Relaxed structures from a DFT study of C on Se's site in Zn4SeS3 (P-43m)

They can include metastable forms and reference structures, such as a clean host or a free molecule. Learned potentials proposed many of the starting structures, and made any amorphous part.

A periodic cell (CS36Se11Zn48, charge -1, atomic moments summing to 0.6 μB), relaxed in r2SCAN:
96
Lattice="5.4591 10.9182 5.4591 5.4591 5.4591 -10.9182 -5.4591 10.9182 -5.4591" pbc="T T T"
Zn 1.222 17.395 -15.151
S -0.029 13.751 -13.721
Zn 1.386 14.966 -12.331
Se 0.008 10.945 -10.941
S 2.728 13.658 -10.914
Se -0.001 16.4 -10.925
S 2.729 19.128 -10.921
Zn 4.081 9.47 -9.536
Zn 1.407 12.317 -9.511
Zn -1.393 15.005 -9.513
Zn 4.06 14.993 -9.521
Zn 1.398 17.798 -9.521
Zn 4.066 20.47 -9.519
S 5.496 8.119 -8.252
S 2.728 5.512 -8.191
S -0.012 8.223 -8.179
S 2.748 10.908 -8.204
S -2.729 10.969 -8.193
S 0.017 13.677 -8.185
S 5.454 13.656 -8.189
S 2.733 16.402 -8.186
S 5.463 19.13 -8.187
S 2.737 21.877 -8.195
Zn 4.062 6.908 -6.867
Zn 1.404 9.545 -6.854
Zn 6.844 9.496 -6.909
Zn 4.056 12.318 -6.867
Zn -1.409 12.367 -6.859
Zn 6.864 14.981 -6.855
Zn 1.41 20.474 -6.856
Zn 4.092 23.309 -6.905
Zn 1.4 15.016 -6.844
Zn 4.057 17.813 -6.849
Zn 6.905 20.424 -6.838
Zn 9.689 17.408 -6.684
S 2.741 2.765 -5.471
Se -0.021 5.487 -5.45
Se -0.008 10.941 -5.461
Se 5.494 10.941 -5.475
S 2.736 13.67 -5.46
Se 5.461 16.407 -5.458
S 8.248 19.05 -5.492
S 2.733 8.217 -5.442
S -2.793 13.576 -5.424
S 8.259 13.758 -5.441
Se -0.016 16.397 -5.425
S 2.719 19.135 -5.442
Zn 9.697 15.391 -4.235
Zn 1.409 6.858 -4.05
Zn -1.414 9.506 -4.075
Zn 4.077 9.556 -4.061
Zn 1.396 12.338 -4.063
Zn 6.913 12.385 -4.097
Zn -1.452 14.953 -4.075
Zn 4.062 15.015 -4.051
Zn 6.862 17.831 -4.064
Zn 1.361 17.84 -4.008
Zn 4.055 20.482 -4.05
S -2.739 5.488 -2.74
S 2.719 5.451 -2.709
S 0.008 8.203 -2.731
S 5.461 8.212 -2.722
S -2.733 10.9 -2.733
S 2.734 10.944 -2.728
S -0.004 13.668 -2.73
S 5.477 13.678 -2.74
S 2.725 16.417 -2.723
S 0.022 19.214 -2.66
Zn 1.387 4.011 -1.381
Zn -1.401 6.867 -1.405
Zn 4.057 6.863 -1.398
Zn 1.402 9.539 -1.395
Zn -1.425 12.328 -1.424
Zn 4.07 12.355 -1.403
Zn 1.399 15.01 -1.394
Zn 6.871 15.024 -1.404
Zn -1.395 17.846 -1.395
Zn 4.015 17.849 -1.369
Zn 1.23 20.844 -1.222
C -0.001 0.017 -0.011
Se -0.001 5.464 -0.004
S 2.734 8.201 -0.002
Se -0.005 10.947 -0.004
Se 5.461 10.949 0.002
S 2.734 13.673 0.004
Se -0.001 16.414 -0.002
S 2.658 19.206 -0.031
Zn 1.401 6.862 1.398
Zn 4.069 9.525 1.411
Zn 1.415 12.33 1.413
Zn 6.857 12.371 1.402
Zn 4.084 14.964 1.447
Zn 1.39 17.845 1.39
S 2.737 5.486 2.737
S 2.729 10.914 2.73
S 5.429 13.588 2.791

A periodic cell (CS36Se11Zn48, charge +1, atomic moments summing to 0.6 μB), relaxed in r2SCAN:
96
Lattice="5.4591 10.9182 5.4591 5.4591 5.4591 -10.9182 -5.4591 10.9182 -5.4591" pbc="T T T"
S 2.147 16.999 -13.525
Zn 1.262 15.019 -12.292
Zn 4.035 17.92 -12.25
S 2.739 13.711 -11.013
Se -0.008 16.342 -10.757
S 2.782 19.149 -10.756
Zn 3.716 9.837 -9.871
Zn 1.384 12.382 -9.598
Zn 4.056 15.004 -9.553
Zn 6.879 12.337 -9.493
Zn -1.444 14.922 -9.459
Zn 6.866 23.23 -9.473
Zn 1.418 17.79 -9.422
Zn 4.13 20.508 -9.432
S 5.455 24.666 -8.291
S 0 8.192 -8.193
S 2.707 10.975 -8.205
S 0.044 13.647 -8.188
S 5.455 13.675 -8.225
S 2.761 16.368 -8.159
S 8.22 16.404 -8.152
S 5.486 19.088 -8.182
S 2.743 21.884 -8.172
S 6.098 7.588 -8.058
Zn -1.379 12.283 -6.969
Zn 1.426 9.498 -6.899
Zn 4.103 12.346 -6.877
Zn 6.87 14.988 -6.887
Zn 6.854 20.42 -6.883
Zn 4.096 23.32 -6.908
Zn 4.127 6.699 -6.831
Zn 7.016 9.478 -6.799
Zn 1.422 14.986 -6.833
Zn 4.087 17.779 -6.827
Zn 1.42 20.472 -6.841
Zn 9.669 17.582 -6.607
S 2.81 8.174 -5.551
S -2.662 13.686 -5.597
S 2.731 2.73 -5.459
Se 0.03 10.941 -5.474
Se 5.487 10.874 -5.536
S 2.744 13.623 -5.461
S 8.198 13.649 -5.508
S 2.742 19.118 -5.459
S 8.176 19.058 -5.473
Se 5.454 21.852 -5.49
Se 0.02 16.396 -5.442
Se 5.482 16.373 -5.442
Zn -4.189 12.147 -4.963
Zn 9.693 15.148 -4.468
Zn -1.048 9.138 -4.415
Zn 1.477 6.812 -4.148
Zn 4.103 9.503 -4.084
Zn 6.888 12.312 -4.109
Zn -1.382 14.973 -4.075
Zn 4.075 14.963 -4.074
Zn 1.43 12.319 -4.03
Zn 1.402 17.826 -4.026
Zn 6.871 17.754 -4.008
Zn 4.041 20.464 -4.047
S 2.776 10.911 -2.754
S 5.488 13.629 -2.765
S 8.305 16.348 -2.823
S 2.727 16.362 -2.755
S -2.702 5.437 -2.737
S 2.742 5.488 -2.729
S 0.085 8.149 -2.74
S 5.465 8.214 -2.694
S 0 13.652 -2.735
S -2.712 16.355 -2.745
S 0.025 19.152 -2.674
S 2.678 21.799 -2.687
Zn 1.392 4.057 -1.499
Zn 6.925 14.972 -1.485
Zn -1.394 6.858 -1.44
Zn 4.069 6.875 -1.372
Zn 1.449 9.549 -1.403
Zn 4.103 12.321 -1.404
Zn 1.413 14.984 -1.386
Zn 4.063 17.731 -1.441
Zn -1.381 17.783 -1.42
Zn 1.212 20.57 -1.125
Se -0.02 10.938 -0.064
Se 0.049 5.469 -0.017
S 2.74 8.207 0.022
Se 5.462 10.919 0.016
S 2.743 13.635 -0.017
Se 5.49 16.339 -0.039
Se 0.021 16.393 0.007
S 2.707 19.07 -0.024
Zn 4.071 9.533 1.448
Zn 1.431 12.302 1.401
Zn 6.863 12.312 1.42
Zn 4.089 14.925 1.399
S 5.434 13.592 2.768
C 5.407 10.871 5.336

A periodic cell (CS36Se11Zn48, charge +3, atomic moments summing to 0.5 μB), relaxed in r2SCAN:
96
Lattice="5.4591 10.9182 5.4591 5.4591 5.4591 -10.9182 -5.4591 10.9182 -5.4591" pbc="T T T"
S 2.702 16.367 -13.611
Zn 4.025 12.346 -12.318
Zn 1.331 14.982 -12.274
Zn 1.776 20.775 -11.97
Se -0.062 16.431 -10.958
Se 0.017 10.885 -10.879
Se 5.436 10.948 -10.904
S 2.693 13.663 -10.922
Se 5.465 16.362 -10.894
S 2.743 19.064 -10.877
Se 5.435 21.801 -10.898
C 4.033 7.239 -10.514
S 2.561 8.263 -10.549
Zn 3.905 9.882 -9.453
Zn 1.356 12.38 -9.506
Zn 6.829 12.375 -9.507
Zn -1.455 15.011 -9.528
Zn 4.025 14.988 -9.519
Zn 1.334 17.767 -9.493
Zn 6.868 17.766 -9.5
Zn 4.078 20.406 -9.458
Zn 6.793 23.19 -9.491
S 4.933 7.612 -9.03
S -2.762 10.952 -8.161
S -0.042 13.701 -8.202
S 5.445 13.688 -8.176
S 2.689 16.379 -8.202
S 5.454 19.055 -8.151
S 2.713 21.818 -8.186
S 8.167 21.822 -8.162
S 5.42 24.574 -8.179
S 8.229 16.373 -8.139
S 2.629 11.052 -8.04
Zn 3.855 6.704 -6.892
Zn -1.357 12.335 -6.869
Zn 1.381 14.992 -6.855
Zn 1.373 20.417 -6.862
Zn 6.797 20.452 -6.92
Zn 1.326 9.518 -6.81
Zn 4.051 12.44 -6.806
Zn 6.825 15.017 -6.842
Zn 3.992 17.761 -6.844
Zn 4.043 23.178 -6.824
S 2.708 8.17 -5.507
Se 5.395 10.898 -5.478
S 8.137 13.614 -5.485
S -2.725 13.675 -5.493
Se -0.025 16.386 -5.462
Se 5.388 16.364 -5.451
S -2.793 8.201 -5.37
Se -0.035 10.944 -5.425
S 2.689 13.686 -5.421
S 2.693 19.107 -5.442
S 2.723 24.538 -5.447
Zn 1.371 6.863 -4.061
Zn 4.026 9.466 -4.052
Zn -1.35 14.976 -4.056
Zn 1.386 17.741 -4.064
Zn 4.013 20.434 -4.06
Zn -1.388 9.537 -4.032
Zn 1.402 12.318 -4.043
Zn 6.786 12.278 -4.03
Zn -3.798 12.436 -3.965
Zn 4.012 14.978 -4.012
Zn 6.585 17.706 -3.892
Zn 9.164 14.687 -3.791
S 2.684 5.473 -2.722
S -0.027 8.188 -2.728
S 5.424 8.18 -2.721
S 2.696 10.879 -2.75
S -0.014 13.636 -2.716
S 5.383 13.593 -2.722
S 7.965 16.257 -2.689
S 2.686 16.378 -2.686
S -0.029 19.118 -2.719
S 5.321 19.13 -2.621
Zn 1.655 20.166 -1.639
Zn 1.352 4.076 -1.41
Zn 4.024 6.855 -1.391
Zn 1.376 9.506 -1.403
Zn -1.356 12.312 -1.375
Zn 3.993 12.259 -1.401
Zn 1.381 14.946 -1.379
Zn -1.365 17.771 -1.375
Zn 6.705 14.854 -1.296
Zn 3.981 17.731 -1.315
S 2.707 8.189 0.008
Se 5.438 10.903 -0.012
S 2.707 13.618 0.011
Se 5.405 16.36 0.057
Zn 4.037 9.525 1.367
Zn 6.829 12.305 1.357
Zn 4.006 14.944 1.416
S 2.75 5.488 2.697
S 5.47 13.631 2.715
Zn 4.233 12.189 3.984

A periodic cell (CS18Se5Zn24, charge +2, atomic moments summing to 1.2 μB), relaxed in r2SCAN with forces of up to 0.17 eV/Å left:
48
Lattice="-5.4591 -5.4591 5.4591 -5.4591 5.4591 5.4591 -5.4591 0 -10.9182" pbc="T T T"
Zn -6.663 -1.208 -9.199
S -8.222 0.008 -8.099
Zn -9.557 -1.396 -6.739
Zn -6.956 1.457 -6.737
S -8.211 -2.744 -5.395
Se -10.991 0.028 -5.373
Se -5.504 0.032 -5.434
S -8.313 2.806 -5.374
Zn -6.833 -1.382 -4.018
Zn -9.521 1.39 -3.986
Zn -9.302 -3.802 -3.711
S -2.711 0.052 -2.916
S -10.984 -2.724 -2.653
S -8.186 -0.013 -2.701
S -5.458 2.716 -2.687
S -10.91 2.712 -2.624
S -13.72 -0.103 -2.528
Zn -4.114 -1.225 -1.622
Zn -6.822 -4.046 -1.361
Zn -9.521 -1.361 -1.358
Zn -6.82 1.337 -1.364
Zn -12.339 1.371 -1.31
Zn -9.532 4.065 -1.289
S -8.163 -2.712 -0.019
Se -5.407 -0.102 0.038
S -8.176 2.679 -0.008
Se -10.933 -0.022 0.051
Zn -9.551 -3.973 1.342
Zn -3.99 1.346 1.347
Zn -6.843 4.049 1.277
Zn -6.834 -1.493 1.448
Zn -9.49 1.363 1.404
Zn -12.326 -1.404 1.459
S -5.389 2.72 2.569
S -8.149 -0.028 2.74
S -10.88 2.704 2.731
S -13.663 -0.014 2.8
S -5.498 -2.82 2.919
Zn -6.648 1.302 3.853
Zn -9.412 -1.505 4.061
Zn -6.831 -4.397 4.186
Zn -4.372 4.035 4.228
S -7.486 3.417 5.077
C -6.275 4.634 5.067
Se -10.804 -0.003 5.41
S -8.074 -2.855 5.455
Zn -6.933 -1.428 6.911
Zn -9.832 1.045 7.272

A periodic cell (CS36Se11Zn48, charge +2, atomic moments summing to 1.2 μB), relaxed in r2SCAN with forces of up to 0.17 eV/Å left:
96
Lattice="5.4591 10.9182 5.4591 5.4591 5.4591 -10.9182 -5.4591 10.9182 -5.4591" pbc="T T T"
Zn 1.653 18.041 -14.709
S 2.712 16.348 -13.655
S 0.06 13.66 -13.604
Zn 1.434 14.976 -12.225
S -2.73 13.638 -10.907
S 2.749 13.621 -10.895
Se 0.012 16.375 -10.874
S 2.732 19.1 -10.946
Zn 4.058 9.523 -9.567
Zn 4.067 20.433 -9.582
Zn 1.392 12.285 -9.521
Zn -1.413 14.962 -9.504
Zn 4.061 14.98 -9.535
Zn 1.42 17.782 -9.502
S -0.002 8.181 -8.178
S 5.444 8.204 -8.173
S 2.749 10.898 -8.201
S -0.019 13.611 -8.2
S 5.484 13.649 -8.196
S 2.744 16.368 -8.193
S 5.469 19.123 -8.236
S 2.788 21.818 -8.168
S 8.181 21.819 -8.186
S 2.763 5.519 -8.131
Zn 6.815 15.181 -7.099
Zn 1.398 9.515 -6.872
Zn -1.404 12.27 -6.869
Zn 4.039 12.334 -6.882
Zn 1.386 14.957 -6.894
Zn 4.103 17.766 -6.907
Zn 6.885 20.377 -6.856
Zn 4.08 6.894 -6.752
Zn 6.896 9.54 -6.846
Zn 1.419 20.381 -6.85
Zn 4.084 23.245 -6.813
S 8.9 14.355 -5.892
C 10.113 15.565 -5.902
Se 0.009 10.919 -5.468
Se 5.462 10.935 -5.483
S -2.751 13.638 -5.486
S 2.726 13.65 -5.483
Se -0.005 16.375 -5.516
Se 5.518 16.372 -5.474
S 8.268 19.006 -5.481
S 2.803 19.107 -5.501
S 2.71 8.207 -5.433
Se 5.464 21.789 -5.442
Zn 1.488 17.741 -4.188
Zn 1.375 6.853 -4.054
Zn -1.405 9.516 -4.12
Zn 4.04 9.523 -4.056
Zn 1.397 12.337 -4.068
Zn -1.395 14.999 -4.109
Zn 4.058 14.982 -4.121
Zn 6.878 17.796 -4.051
Zn 4.024 20.446 -3.993
Zn 9.781 15.232 -3.796
Zn 6.546 11.997 -3.683
S 0.055 19.103 -2.961
S -0.035 8.2 -2.762
S -0.02 13.667 -2.759
S 2.749 16.386 -2.776
S 2.703 5.438 -2.744
S 5.463 8.197 -2.748
S 2.732 10.948 -2.746
S 5.454 13.7 -2.719
S 2.618 21.807 -2.645
Zn -1.209 17.712 -1.656
Zn 1.382 9.535 -1.46
Zn 1.382 15.02 -1.461
Zn 1.357 4.057 -1.423
Zn -1.412 6.862 -1.428
Zn 4.045 6.852 -1.445
Zn -1.377 12.319 -1.418
Zn 4.022 12.351 -1.393
Zn 6.873 14.99 -1.354
Zn 4.014 17.797 -1.402
Zn 1.131 20.442 -1.378
S 2.698 8.18 -0.079
Se 5.491 10.947 -0.069
S 2.721 13.722 -0.056
Se -0.011 5.465 -0.026
Se -0.01 10.91 -0.038
Se -0.01 16.432 -0.026
Se 5.424 16.38 0.012
S 2.632 19.177 -0.04
Zn 4.054 9.515 1.238
Zn 1.384 6.879 1.341
Zn 1.368 12.405 1.272
Zn 6.855 12.306 1.408
Zn 4.067 14.935 1.44
Zn 1.435 17.78 1.396
S 2.736 10.985 2.505
S 2.714 5.483 2.695
S 5.432 13.543 2.8
Zn 4.08 12.061 4.079

A periodic cell (CS18Se5Zn24, charge +3, atomic moments summing to 0.6 μB), relaxed in r2SCAN with forces of up to 0.14 eV/Å left:
48
Lattice="-5.4591 -5.4591 5.4591 -5.4591 5.4591 5.4591 -5.4591 0 -10.9182" pbc="T T T"
Zn -6.971 1.163 -6.802
Zn -9.629 -1.562 -6.675
S -8.057 -2.756 -5.474
Se -5.354 0.02 -5.498
S -8.131 2.706 -5.493
Se -10.963 -0.043 -5.37
Zn -6.743 -1.362 -4.084
Zn -9.569 1.466 -4.063
Zn -9.035 -4.069 -3.964
S -11.23 -3.52 -3.509
S -10.937 2.981 -2.942
S -8.113 0.072 -2.82
S -2.687 -0.055 -2.718
S -13.611 0.059 -2.66
Zn -14.701 -1.651 -1.656
Zn -12.139 1.554 -1.538
Zn -9.497 4.049 -1.463
Zn -4.065 -1.415 -1.398
Zn -6.799 1.438 -1.404
Zn -9.025 -1.055 -1.097
Se -10.86 0.029 -0.104
S -8.163 2.741 -0.059
S -8.088 -2.797 -0.012
Se -5.504 -0.058 0.008
Zn -12.186 -1.442 1.293
Zn -1.569 -0.954 1.27
Zn -6.871 4.051 1.337
Zn -9.426 -4.075 1.403
Zn -9.471 1.437 1.356
Zn -6.81 -1.489 1.46
Zn -4.341 1.221 1.647
S -10.847 -2.761 2.678
S -8.102 0.043 2.698
S -10.865 2.726 2.703
S -5.457 -2.854 2.827
S -13.449 -0.105 2.75
S -5.545 2.785 2.827
S -2.967 -0.124 2.918
Zn -9.718 -1.125 3.727
Zn -6.704 -4.323 4.038
Zn -12.153 1.372 4.07
Zn -6.89 1.411 4.182
Se -10.783 -0.034 5.52
S -8.145 2.848 5.502
S -8.104 -3.148 5.802
C -6.729 -4.283 6.12
Zn -6.975 -1.345 6.86
Zn -9.432 1.477 6.87

A periodic cell (CS18Se5Zn24, charge +4), relaxed in HSE06:
48
Lattice="-5.4591 -5.4591 5.4591 -5.4591 5.4591 5.4591 -5.4591 0 -10.9182" pbc="T T T"
Zn -7.109 -1.654 -9.233
Zn -9.278 3.79 -7.066
Zn -9.607 -1.527 -6.755
Zn -7.144 1.07 -6.527
S -8.06 -2.672 -5.454
Se -5.345 0.011 -5.487
Se -10.915 -0.033 -5.376
S -8.185 2.738 -5.396
Zn -9.117 -4.111 -4.109
Zn -6.684 -1.391 -4.018
Zn -9.522 1.378 -4.006
S -11.358 -3.424 -3.868
S -2.676 -0.084 -2.788
S -8.074 0.025 -2.79
S -10.854 2.773 -2.737
S -13.746 0.168 -2.493
Zn -4.012 -1.413 -1.414
Zn -6.775 1.426 -1.416
Zn -9.437 4.049 -1.4
Zn -12.15 1.465 -1.324
Zn -9.039 -1.107 -1.103
S -8.054 -2.811 -0.018
Se -10.838 -0.044 -0.021
Se -5.418 -0.025 -0.038
S -8.143 2.692 -0.047
Zn -6.835 4.012 1.307
Zn -9.423 -4.055 1.381
Zn -12.182 -1.447 1.398
Zn -6.777 -1.437 1.379
Zn -9.436 1.392 1.389
Zn -4.277 1.252 1.578
S -10.825 -2.782 2.695
S -5.419 -2.78 2.714
S -13.537 -0.066 2.718
S -8.071 -0.011 2.693
S -10.816 2.692 2.724
S -2.844 -0.081 2.816
S -5.512 2.749 2.804
Zn -6.734 -4.26 3.833
Zn -9.532 -1.313 3.844
Zn -12.167 1.354 4.035
Zn -6.848 1.351 4.124
Se -10.806 -0.082 5.451
S -8.147 2.737 5.459
C -6.855 -3.599 5.692
S -8.276 -2.613 5.758
Zn -9.515 1.411 6.799
Zn -7.037 -1.011 6.982

A periodic cell (CS18Se5Zn24, charge +3, net moment 1 μB), relaxed in HSE06 with forces of up to 0.17 eV/Å left:
48
Lattice="-5.4591 -5.4591 5.4591 -5.4591 5.4591 5.4591 -5.4591 0 -10.9182" pbc="T T T"
Zn -9.259 3.792 -7.084
Zn -6.944 1.191 -6.909
S -8.087 -2.707 -5.461
Se -5.369 0.039 -5.526
S -8.095 2.682 -5.501
Se -10.91 -0.01 -5.4
Zn -6.713 -1.371 -4.079
Zn -9.478 1.408 -4.086
Zn -9.18 -3.992 -3.971
Zn -12.401 -1.088 -3.92
S -11.385 -3.36 -3.592
S -8.069 0.047 -2.809
S -10.856 2.79 -2.797
S -2.674 -0.039 -2.74
S -13.711 0.152 -2.545
Zn -4.027 -1.391 -1.41
Zn -6.777 1.446 -1.419
Zn -12.155 1.475 -1.364
Zn -9.448 4.053 -1.401
Zn -9.026 -1.088 -1.118
S -8.067 -2.818 -0.043
Se -10.831 -0.025 -0.035
Se -5.467 -0.028 -0.028
S -8.151 2.706 -0.029
Zn -6.855 4.04 1.349
Zn -9.439 -4.064 1.38
Zn -12.19 -1.457 1.357
Zn -6.789 -1.47 1.399
Zn -9.439 1.39 1.408
Zn -4.279 1.299 1.548
Zn -1.678 -1.627 1.637
S -10.82 -2.76 2.7
S -5.444 -2.822 2.732
S -13.539 -0.075 2.698
S -8.101 -0.048 2.702
S -10.831 2.728 2.699
S -2.913 -0.126 2.797
S -5.538 2.761 2.836
Zn -6.702 -4.265 3.991
Zn -9.44 -1.424 3.962
Zn -12.16 1.348 4.009
Zn -6.87 1.335 4.111
Zn -4.168 -1.54 4.161
Se -10.825 -0.099 5.436
S -8.178 2.713 5.443
S -8.289 -2.666 5.848
C -6.849 -3.727 5.865
Zn -9.536 1.39 6.801

A periodic cell (CS18Se5Zn24, charge +2, net moment 2 μB), relaxed in HSE06:
48
Lattice="-5.4591 -5.4591 5.4591 -5.4591 5.4591 5.4591 -5.4591 0 -10.9182" pbc="T T T"
Zn -6.807 -1.11 -9.567
Zn -7.021 1.151 -6.768
S -8.097 -2.748 -5.53
Se -5.372 0.016 -5.476
S -8.148 2.729 -5.482
Se -10.912 -0.022 -5.429
C -11.359 -4.66 -4.648
Zn -9.21 -4.287 -4.299
Zn -6.767 -1.415 -4.083
Zn -9.535 1.423 -4.06
S -11.309 -3.455 -3.449
S -10.878 2.879 -2.853
S -8.117 0.033 -2.805
S -13.618 0.033 -2.726
S -2.654 0.01 -2.6
Zn -12.187 1.49 -1.527
Zn -6.793 -4.048 -1.435
Zn -4.043 -1.401 -1.367
Zn -6.807 1.429 -1.388
Zn -9.456 4.052 -1.423
Zn -9.079 -1.093 -1.097
Se -10.878 0.038 -0.074
S -8.124 -2.789 0.034
Se -5.518 -0.065 0.029
S -8.145 2.755 -0.003
Zn -12.198 -1.427 1.347
Zn -9.465 1.422 1.397
Zn -4.207 1.384 1.423
Zn -6.866 4.137 1.404
Zn -9.449 -4.084 1.485
Zn -6.828 -1.477 1.526
S -10.892 -2.745 2.704
S -13.546 -0.057 2.683
S -8.169 0.009 2.749
S -10.866 2.734 2.72
S -2.907 -0.062 2.752
S -5.527 2.767 2.779
S -5.505 -2.878 2.869
Zn -9.583 -1.344 4.006
Zn -4.134 -1.499 4.089
Zn -6.893 1.41 4.135
Zn -6.841 -4.132 4.362
S -8.389 -2.74 5.438
Se -10.891 0.052 5.479
S -8.109 2.839 5.53
Zn -7.08 -1.316 6.641
Zn -9.508 1.483 6.861
Zn -9.268 -1.643 9.247

A periodic cell (CS18Se5Zn24, charge +1, net moment 1 μB), relaxed in HSE06:
48
Lattice="-5.4591 -5.4591 5.4591 -5.4591 5.4591 5.4591 -5.4591 0 -10.9182" pbc="T T T"
Zn -6.813 1.207 -6.865
Zn -9.718 4.166 -6.592
S -8.094 -2.681 -5.609
S -8.17 2.656 -5.575
Se -10.849 -0.01 -5.486
Se -5.489 -0.023 -5.273
Zn -9.619 -4.214 -4.973
Zn -6.907 -1.478 -3.976
Zn -9.479 1.4 -4.042
Zn -3.985 1.343 -3.907
S -10.872 2.852 -2.883
S -8.204 -0.027 -2.697
S -5.485 2.708 -2.684
S -8.81 -4.833 -2.589
S -10.298 -3.329 -2.592
S -2.664 -0.016 -2.592
Zn -12.258 1.481 -1.619
Zn -4.075 -1.417 -1.37
Zn -6.912 -3.95 -1.289
Zn -9.386 -1.451 -1.307
Zn -6.904 1.374 -1.333
Zn -9.669 4.097 -1.338
Se -10.924 0.025 -0.108
Se -5.456 0.015 0.049
S -8.232 2.786 -0.022
S -8.163 -2.7 0.196
Zn -11.98 -1.771 1.023
Zn -9.524 1.404 1.39
Zn -6.882 4.066 1.448
Zn -6.791 -1.369 1.531
Zn -4.072 1.457 1.459
S -2.631 -0.007 2.582
S -8.199 0.039 2.748
S -5.476 -2.775 2.834
S -10.94 2.683 2.764
S -5.451 2.781 2.78
Zn -3.985 -1.362 3.912
Zn -9.549 -1.354 4.035
Zn -6.852 1.439 4.065
Zn -6.701 -4.221 4.386
S -8.228 -2.736 5.429
Se -10.98 0.006 5.45
C -5.472 5.396 5.351
S -8.202 2.714 5.473
Zn -6.698 4.243 6.441
Zn -7.214 -1.052 6.534
Zn -9.578 1.44 6.882
S -8.257 0.003 8.235

A periodic cell (CS18Se5Zn24, net moment 2 μB), relaxed in HSE06:
48
Lattice="-5.4591 -5.4591 5.4591 -5.4591 5.4591 5.4591 -5.4591 0 -10.9182" pbc="T T T"
Zn -6.867 1.425 -6.893
S -8.19 -2.766 -5.508
Se -5.472 0.008 -5.466
S -8.179 2.779 -5.48
Zn -9.551 -4.278 -4.314
Zn -6.881 -1.417 -4.079
Zn -9.517 1.439 -4.085
Zn -12.307 -1.42 -4.04
S -10.93 2.87 -2.867
S -10.871 -2.848 -2.85
S -8.198 0.002 -2.751
S -13.636 0.006 -2.713
S -2.722 -0.014 -2.665
S -5.445 2.711 -2.715
Zn -9.517 -1.465 -1.464
Zn -12.266 1.481 -1.508
Zn -6.873 -4.081 -1.427
Zn -4.113 -1.404 -1.388
Zn -6.864 1.377 -1.378
Zn -9.522 4.071 -1.426
Zn -15.014 -1.119 -1.154
Se -10.902 0.004 -0.084
S -8.188 -2.755 -0.003
S -8.188 2.747 -0.002
Se -5.475 0.004 0.08
Zn -1.361 -1.119 1.154
Zn -9.504 -4.081 1.423
Zn -12.263 -1.406 1.382
Zn -9.512 1.377 1.374
Zn -6.854 4.073 1.424
Zn -6.859 -1.466 1.461
Zn -4.111 1.481 1.503
S -13.655 -0.016 2.66
S -8.177 0.003 2.747
S -2.738 0.005 2.707
S -10.931 2.712 2.71
S -5.506 -2.85 2.847
S -5.446 2.868 2.86
Zn -4.071 -1.42 4.033
Zn -9.498 -1.416 4.075
Zn -6.858 1.44 4.08
Zn -6.828 -4.281 4.318
C -5.458 5.439 5.448
S -8.189 -2.763 5.501
Se -10.903 0.01 5.462
Se -5.458 -0.002 5.457
S -8.193 2.782 5.474
Zn -9.509 1.427 6.89

A periodic cell (CS18Se5Zn24, charge -2), relaxed in HSE06:
48
Lattice="-5.4591 -5.4591 5.4591 -5.4591 5.4591 5.4591 -5.4591 0 -10.9182" pbc="T T T"
Zn -6.902 1.439 -6.879
S -8.226 -2.761 -5.458
Se -5.469 0.007 -5.47
S -8.225 2.768 -5.476
Zn -9.815 -4.311 -4.343
Zn -6.888 -1.423 -4.099
Zn -9.529 1.433 -4.071
Zn -12.351 -1.396 -4.025
S -10.912 -2.759 -2.764
S -10.931 2.767 -2.768
S -8.191 -0.003 -2.737
S -2.69 0.019 -2.692
Zn -6.879 -4.095 -1.429
Zn -9.545 -1.428 -1.43
Zn -4.025 -1.401 -1.401
Zn -12.341 1.444 -1.449
Zn -6.852 1.385 -1.392
Zn -9.524 4.064 -1.441
Zn -15.251 -1.115 -1.12
S -8.187 -2.738 -0.004
Se -10.933 -0.001 -0.025
Se -5.441 -0.002 0.019
S -8.187 2.734 -0.002
Zn -1.13 -1.11 1.119
Zn -9.497 -4.091 1.424
Zn -12.353 -1.399 1.396
Zn -6.83 -1.429 1.427
Zn -9.523 1.384 1.389
Zn -4.034 1.445 1.444
Zn -6.849 4.065 1.436
S -10.914 -2.73 2.731
S -13.685 0.019 2.685
S -8.182 -0.004 2.733
S -2.694 -0.004 2.693
S -10.921 2.728 2.722
S -5.463 -2.759 2.759
S -5.443 2.767 2.763
Zn -4.026 -1.398 4.022
Zn -9.489 -1.423 4.095
Zn -6.848 1.434 4.068
Zn -6.574 -4.32 4.34
C -5.46 -5.455 5.458
S -8.149 -2.76 5.451
Se -10.905 0.007 5.465
Se -5.458 -0.016 5.456
S -8.152 2.767 5.47
Zn -9.475 1.44 6.877
S -8.222 -0.004 8.22

A periodic cell (CS18Se5Zn24, charge -1, net moment 1 μB), relaxed in HSE06 with forces of up to 0.10 eV/Å left:
48
Lattice="-5.4591 -5.4591 5.4591 -5.4591 5.4591 5.4591 -5.4591 0 -10.9182" pbc="T T T"
Zn -6.918 1.472 -6.852
Se -5.504 0.008 -5.465
S -8.26 2.833 -5.49
S -8.256 -2.824 -5.447
Zn -9.699 -4.443 -4.225
Zn -12.314 -1.445 -4.059
Zn -6.92 -1.447 -4.095
Zn -9.533 1.46 -4.081
S -10.897 -2.824 -2.794
S -8.211 -0.001 -2.751
S -10.951 2.833 -2.812
S -5.47 -2.733 -2.741
S -2.738 -0.025 -2.734
S -5.453 2.728 -2.721
Zn -9.545 -1.448 -1.452
Zn -12.313 1.474 -1.462
Zn -6.861 -4.074 -1.405
Zn -4.063 -1.41 -1.389
Zn -6.864 1.375 -1.399
Zn -9.541 4.051 -1.406
S -8.191 -2.735 0
Se -10.921 0.008 -0.048
Se -5.458 0.006 0.045
S -8.188 2.728 -0.001
Zn -1.235 -0.98 1.23
Zn -9.522 -4.075 1.405
Zn -12.319 -1.408 1.386
Zn -9.515 1.375 1.397
Zn -6.838 4.055 1.406
Zn -6.834 -1.45 1.454
Zn -4.068 1.473 1.459
S -13.645 -0.026 2.735
S -8.17 0 2.75
S -2.751 0.019 2.749
S -5.482 -2.826 2.795
S -5.429 2.829 2.805
Zn -9.463 -1.445 4.092
Zn -4.062 -1.445 4.054
Zn -6.844 1.46 4.078
Zn -6.698 -4.441 4.24
S -8.124 -2.821 5.443
C -5.453 -5.446 5.451
Se -10.875 0.011 5.461
Se -5.459 0.001 5.458
S -8.116 2.836 5.486
Zn -9.461 1.473 6.854
S -8.165 0.018 8.163
Zn -9.682 -0.983 9.682
